Calculated properties

clean (11-20) surface of GaN, neutral Sb atom on N's site, 1.14 nm² supercell by r²SCAN+rVV10 -> average Sb–host bond length in the topmost atomic layer 2.62 angstrom, fourth-layer mean Sb–host bond length 2.55 angstrom, d̄_Sb-host, fifth atomic layer 2.54 angstrom